* reaction Ir(C2H4)(Cp)* → Ir(C2H4)* + (Cp)* on Al/Ir-terminated IrAl(110): harmonic transition-state theory on optB88-vdW//rev-vdW-DF2 (remark: the same calculation in rev-vdW-DF2 missed its lab check on barriers) log10(kf/s⁻¹) at 200 °C 5.0, log10(kf/s⁻¹) at 300 °C 6.4, log10(kf/s⁻¹) at 400 °C 7.4, log10 of the backward rate constant in site⁻¹ s⁻¹ at 300 °C and unit coverages 6.3
* gaseous MoO(NH2)Cl3: ωB97X-D3(BJ) dipole moment μ 4.81 D
* the gas-phase dissociative electron attachment e⁻ + AlCl(NHMe) → AlCl⁻ + NHMe: PBE0-D3(BJ)//ωB97X-D3(BJ) (remark: not checked against measurements) thermochemical threshold at 0 K 1.92 eV
* antiparallel HfS2 bilayer undergoing an interlayer translation from the AbC AcB to the AbC BaC registry, out-of-plane pressure of 4 GPa, stacking labeled bottom to top, anions in uppercase: DFT (LDA) (remark: not checked against measurements) monolayer C11^2D 86.6 N/m, monolayer C12^2D 15.0 N/m
* Al_Ni in NiSi(010) (Ni/Si-terminated, site depth 3.3 Å), axis convention b < a < c: r2SCAN+rVV10 on rescaled rev-vdW-DF2 geometries (remark: the same calculation in rev-vdW-DF2 missed its lab check on pure metals) incorporation energy of Al in place of Ni with respect to crystalline Al and ferromagnetic crystalline Ni 2.03 eV, energy of segregation from the corresponding site 5.0 Å deep to this site (negative if favorable) -0.08 eV
* isolated neutral Sr–W diatomic system, lowest-lying state found, measured from the free-atom dissociation limit: scalar-relativistic Hartree-Fock (remark: not checked against measurements; lacks spin-orbit coupling, which matters here) interaction energy at a separation of 1.1 Å 151.9 eV, interaction energy at a separation of 1.2 Å 100.3 eV, interaction energy at a separation of 1.3 Å 67.62 eV, interaction energy at a separation of 1.4 Å 46.02 eV, interaction energy at a separation of 1.5 Å 31.47 eV, interaction energy at a separation of 1.6 Å 21.87 eV
* diamond cubic elemental silicon, iodine at a substitutional site, net charge +1 e: DFT-HSE06 (remark: rough, as its electronic state depends on the k-points) on-site IFC of I (softest axis) 3.4 eV/Å², I self-force constant in the principal direction of intermediate stiffness 3.4 eV/Å², on-site IFC of I (stiffest axis) 4.2 eV/Å²
* gaseous TiHCl, name: chlorohydridotitanium: ωB97M-V//ωB97X-D3(BJ) Ti 3d AO contribution to the ionized MO (vertical ionization) 58 %, Ti 4s AO contribution to the ionized MO (vertical ionization) 33 %, fraction of the vertically ionized orbital outside the occupied free-atom shells 4 %, RMS radius of the orbital vacated by vertical ionization 1.4 angstrom
* LaPd in Cmcm, (011) top surface, current along [100], single crystal with fully diffuse surfaces: r2SCAN + a Boltzmann size-effect model (remark: not checked against measurements; its bulk resistivity comes from a calculation that missed its lab check) 295 K resistivity of a 5 nm-thick film 33.7 micro-ohm cm, 295 K resistivity of a 10 nm-thick film 28.4 micro-ohm cm, 295 K resistivity of a 20 nm-thick film 25.7 micro-ohm cm
* F2 on AlN(0001) with the top Al atoms 75% NH2- and 25% NH3-covered, coverage 1.00 per nm², reacted: split into HF (with H from the surface, unbound) and F (on Al), 1 F-F bond opened: HSE06-D3//r2SCAN+rVV10 (remark: not checked against measurements; the slab has an unscreened polarization field) energy change on reactive adsorption of the gas-phase molecule (negative if exothermic) -5.37 eV
* Co native oxide surface model: wurtzite CoO(0001), 5.7 OH/nm², all bridging, reaction O-H* + Hf(NMe2)4 → O-Hf(NMe2)3* + HNMe2 (Hf(NMe2)4 = tetrakis(dimethylamido)hafnium) at a full inhibitor layer of acetic acid (bound by AcOH + OH* → C2H3O2* + H2O; 5.7 per nm²), less one molecule per cell,, 1.40 nm² of surface per supercell: r2SCAN+rVV10 QTAIM charge of the reacting O atom at the transition state -1.28 e, QTAIM charge of the reacting H atom at the transition state 0.53 e, QTAIM charge of the reacting Hf atom at the transition state 2.50 e, QTAIM charge of the reacting N atom at the transition state -1.22 e
* supported Ag_5 cluster on a single layer of WSe2, lowest-energy flat-lying configuration: r2SCAN+rVV10 (remark: the program warned about an electronic state; the flat form isn't level) r_min(Ag-Ag) within the cluster 2.66 angstrom, nearest-neighbor distance to a surface Se atom 2.74 angstrom, net Bader charge of the cluster 0.23 e, sum of the Hirshfeld spin moments of the cluster atoms 0.5 μ_B, cluster/support interaction energy with the isolated cluster kept at its adsorbed geometry (positive for attraction) 1.94 eV